First-principles data

Compound  Space group  System  Theory  Theoretical band gap [eV]
TiPd2  I4/mmm  -3% uniaxial strain along [001]  SOGGA11  0.0
MgNb2Ni3  P4/mmm, tetragonal  -  WC  0.0